Computed values

We ran DFT (PBEsol) on C2LiZr3 in No. 194 (in the MgZr3C2 lattice) and found that its density of states within about 0.4 eV of the Fermi level is 0.583 states/eV per atom.
When In4Mn4Nb3Ta5 in No. 107 (under an applied pressure of 7.5 GPa) is calculated with DFT (LDA), the density of states within about 0.4 eV of the Fermi level is 0.679 states/eV per atom.
When Ag4Fe2SSe7Sn2 in No. 6 is calculated with DFT (PBEsol), the density of states within about 0.4 eV of the Fermi level is 0.379 states/eV per atom and the largest spin moment on one atom is 3.057 μB.
We ran DFT (PBEsol) on LiRuO3 in R-3c and found that its density of states within about 0.4 eV of the Fermi level is 0.615 states/eV per atom.
When GeMoSi2Ti4 in No. 63 is calculated with HISS, the density of states within about 0.4 eV of the Fermi level is 0.473 states/eV per atom.
We ran BEEF-vdW on Cd2Co in No. 70 and found that its density of states within about 0.4 eV of the Fermi level is 0.705 states/eV per atom, its spin polarisation near the Fermi level is -42.48 % and its largest spin moment on one atom is 1.259 μB.
We ran AM05 on N7Nb2Ti3V2 in No. 160 and found that its density of states within about 0.4 eV of the Fermi level is 0.579 states/eV per atom.
We ran DFT (PBEsol) on BiGa2O5 in No. 15 and found that its density of states within about 0.4 eV of the Fermi level is 0.282 states/eV per atom.
When FeMn5Pt6 in No. 12 is calculated with hybrid DFT (HSE06) (remark: not the ground state), the density of states within about 0.4 eV of the Fermi level is 0.306 states/eV per atom, the spin polarisation near the Fermi level is -17.92 % and the largest spin moment on one atom is 4.250 μB.
When Ti9Al3C2N in P-3m1 (-2.4% biaxial strain in the (10-10) plane) is calculated with DFT (LDA), the density of states within about 0.4 eV of the Fermi level is 0.747 states/eV per atom.
When Fe2Mo in P63/mmc (+0.75% biaxial strain in the (11-20) plane) is calculated with MS2, the density of states within about 0.4 eV of the Fermi level is 1.000 states/eV per atom, the spin polarisation near the Fermi level is 0.04 % and the largest spin moment on one atom is 1.548 μB.
When InSb in No. 53 is calculated with optB88-vdW, the density of states within about 0.4 eV of the Fermi level is 0.533 states/eV per atom.
When Magnéli phase O17Ti9 is calculated with GFN1-xTB (tight binding), the density of states within about 0.4 eV of the Fermi level is 0.898 states/eV per atom.
When Cd5GaMn2 in No. 55 (in the Mn2Zn5Ga lattice) is calculated with hybrid DFT (HSE06), the density of states within about 0.4 eV of the Fermi level is 0.319 states/eV per atom, the spin polarisation near the Fermi level is -38.95 % and the largest spin moment on one atom is 3.953 μB.
When C3Ge5Si7Sn in No. 160 (sheared by +2.25% between the [1-100] and [11-20] axes) is calculated with OFR2, the density of states within about 0.4 eV of the Fermi level is 0.105 states/eV per atom.
When BiSb3Se6 in No. 15 is calculated with DFT (PBEsol), the density of states within about 0.4 eV of the Fermi level is 0.430 states/eV per atom.